Calculated properties

We ran DFT-r2SCAN on AgI [Fm-3m] and found that its crystal density is 6.78 g/cm3, its energy relative to competing phases is 40 meV per atom and its E_coh is 2.33 eV/atom. Experimentally, AgI (phase not stated) has a cohesive energy of 109 kcal/mol. Experimentally, AgI (β) has a density of 5.67 g/cm³ (β form or βγ mixture at ordinary temperature).

We ran r2SCAN+rVV10 on Li2PtSe2 [Immm] and found that its crystal density is 5.85 g/cm3 and its E_coh is 3.80 eV/atom.

When monoclinic Cl6K2Pb [P2_1/c] is calculated with DFT-r2SCAN, the crystal density is 3.09 g/cm3, the energy relative to competing phases is -40 meV per atom and the E_coh is 2.90 eV/atom.

We ran DFT-PBE on monoclinic O7S2Sn [C2] and found that its crystal density is 2.76 g/cm3 and its E_coh is 4.37 eV/atom.

When cubic IrTa3 [Pm-3n] is calculated with DFT-r2SCAN, the crystal density is 17.98 g/cm3, the energy relative to competing phases is -135 meV per atom, the E_coh is 8.29 eV/atom and the density of states at the Fermi level is 0.30 per eV per atom.

We ran r2SCAN+U on tetragonal CuF6MnRb2 [I4/mmm] and found that its crystal density is 4.59 g/cm3 and its energy relative to competing phases is -2 meV per atom.

We ran r2SCAN+rVV10 on trigonal Au2CaKSb2 [P-3m1] and found that its crystal density is 6.99 g/cm3, its energy relative to competing phases is -12 meV per atom, its E_coh is 3.42 eV/atom and its density of states at the Fermi level is 0.23 per eV per atom.

When orthorhombic SiTcZr [Pnma] is calculated with DFT-r2SCAN, the crystal density is 7.42 g/cm3, the E_coh is 6.34 eV/atom and the density of states at the Fermi level is 0.581 per eV per atom.